DFT results

## SbBr₃ [C2/m], Te replacing Br (site 2 of 2), substituted fraction x = 1/24
PBE+D3(BJ) results
substitution energy: 2.03 eV

## In3Ga4AlP8 [Pm], Si substituting for Ga (site 2 of 4), 1 in 8
GGA-PBE results
remark: doubtful
substitution energy: 1.26 eV

## 2H-MoS₂, In replacing Mo, substituted fraction x = 1/8
SevenNet-l3i5 (machine-learned potential) results
remark: doubtful: it includes the strain energy of another functional's geometry
substitution energy: 3.60 eV

## Mo₂SSe₃ [P3m1], I replacing Se (site 1 of 3), substituted fraction x = 1/12
MACE-MPA-0+D3(BJ) (machine-learned potential) results
substitution energy: 0.81 eV

## delafossite AgInO₂, Sn replacing In, substituted fraction x = 1/7
PET-OMAD-S (machine-learned potential) results
substitution energy: -0.13 eV

## BiAl₃O₆ [R3], Ge replacing Bi, substituted fraction x = 1/4
PET-OMat-S (machine-learned potential) results
substitution energy: 0.41 eV

## SnSi3O8 [Pmmm], Ag substituting for Si (site 1 of 3), 1 in 9
DFT-LDA results
remark: doubtful: it includes the strain energy of another functional's geometry
substitution energy: 10.73 eV

## In₃GaP₂As₂ [R3m], Si replacing As (next to 3 Ga and 1 In), substituted fraction x = 1/8
r²SCAN results
substitution energy: 1.71 eV

## MgZnSe₂ [P6₃mc], Na replacing Mg, 1 in every 8, with +1.2% equibiaxial strain parallel to (0001) in the ordered crystal's frame
PET-OMat-S (machine-learned potential) results
substitution energy: 1.41 eV

## CoSe [P3̄m1], Sb replacing Co, substituted fraction x = 1/18
GGA-PBEsol results
substitution energy: 2.74 eV

## orthorhombic RuTe₂, Ta replacing Ru, substituted fraction x = 1/8
GGA-PBE results
substitution energy: 1.43 eV

## WSSe [P3̄m1], As replacing Se, substituted fraction x = 1/8
MACE-MPA-0+D3(BJ) (machine-learned potential) results
substitution energy: 1.12 eV